Simulation summary

Compound & Symmetry & Case & Theory & Work function φ [eV] & observed \\
\hline
Hf2Nb2C3 & R-3m & (10-17) surface & r²SCAN & 4.0 & - \\
Mn$_{3}$FeGe$_{2}$(310) surface & Cm & - & r²SCAN & 4.5 & - \\
Sc$_{3}$TeS(001) surface & P2$_{1}$/m & - & r²SCAN & 2.7 & - \\
Zr$_{2}$Se(010) surface & Pnnm & - & r2SCAN+rVV10 & 3.6 & - \\
SrPdIn$_{2}$(170) surface & Cmcm & - & r²SCAN & 3.1 & - \\
Tc₂HfSb & Fm-3m & (331) surface plane & r2SCAN+rVV10 & 4.4 & - \\
Nb3Ir & Pm-3n & (221) surface & r²SCAN & 3.8 & - \\
La2BiO5 & P21/c & (100) surface & r²SCAN & 4.3 & - \\
TlMo3Te3 & P63/m & (10-10) surface & GGA-PBEsol & 3.7 & - \\
ThPb$_{3}$(221) surface & Pm$\bar{3}$m & - & r²SCAN & 3.7 & - \\
Y$_{4}$CdS$_{2}$(130) surface & Cmcm & - & r2SCAN+rVV10 & 3.2 & - \\
CaB$_{6}$(111) surface & Pm$\bar{3}$m & - & r²SCAN & 4.7 & CaB6 (Pm-3m): work function 2.86 eV (thermionic emitter) \\
La$_{3}$TlO(111) surface & Pm$\bar{3}$m & - & r2SCAN+rVV10 & 3.3 & - \\
DyRhBi(30$\bar{3}$2) surface & P$\bar{6}$2m & - & r²SCAN & 3.7 & - \\
Rh$_{3}$BSb(10$\bar{1}$2) surface & P6$_{3}$/m & - & r²SCAN & 4.6 & - \\
Ta$_{3}$Al$_{2}$Si$_{4}$(201) surface & C2 & - & r²SCAN & 4.4 & - \\